Computed values

| Formula | Case | Method | Attractive force drawing Ga back to the surface after 14.65 fs [eV/Å] | Attractive force drawing Ga back to the surface after 27.32 fs [eV/Å] | Attractive force drawing Ga back to the surface after 44.29 fs [eV/Å] | Attractive force drawing Ga back to the surface after 62.57 fs [eV/Å] | Attractive force drawing Ga back to the surface after 78.45 fs [eV/Å] | Attractive force drawing Ga back to the surface after 98.88 fs [eV/Å] |
|---|---|---|---|---|---|---|---|---|
| bare (110)-oriented GaSb surface | recoil ejection of Ga from the surface, 5.505 eV primary knock-on atom Ga, 0.77 Å deeper than the outermost atom, 3 Ga–Sb bonds to the slab, directed along the normal toward vacuum, 1.58 nm² cell, 0 K, one simulation | r2SCAN molecular dynamics | 1.79 | 2.01 | 0.80 | 0.52 | 0.73 | 0.98 |